{"compound": "Na2CdGeO4", "space_group": "I-4, #82", "system": "(100) facet, 7.7 Å film", "method": "HSE06", "computed band gap [eV]": 3.17}
{"compound": "ilmenite-type MgSnO3", "space_group": "R-3", "method": "CAM-B3LYP", "computed band gap [eV]": 7.75, "measured": "MgSnO3 (phase not stated): optical gap = 3.38 eV (film, direct allowed, spray-deposited from 1:1 Mg:Sn solution, annealed at 500 C, Tauc plot)"}
{"compound": "RbCrSe2", "space_group": "P-3m1, #164", "method": "PBEsol+DMFT", "computed band gap [eV]": 1.25}
{"compound": "TiAg2", "space_group": "P6/mmm, #191", "method": "HSE06", "computed band gap [eV]": 0.00}